DFT results

formula	space group	case	functional	remark	result
Ti5Si3	P63/mcm	Cr migration by the interstitial mechanism	DFT-r2SCAN	not checked against measurements	solution energy at the highest saddle point, relative to bulk Cr 2.94 eV
tetragonal Ta	#136	Rh_i diffusion	RPBE on r²SCAN geometries	not checked against measurements	solution energy at the highest saddle point, relative to bulk Rh 2.90 eV
hexagonal TaN	#189	Rh_i diffusion	PBEsol on r²SCAN geometries	not checked against measurements; may not be converged with the cell's size	solution energy at the highest saddle point, relative to bulk Rh 9.54 eV
tetragonal MoSi2	#139	interstitial vanadium diffusion	RPBE on r²SCAN geometries	not checked against measurements; may not be converged with the cell's size	solution energy at the highest saddle point, relative to bulk V 6.40 eV